First-principles data

Hf3Zr3C2P2 (Cm); PBEsol; E_form -1.13 eV atom⁻¹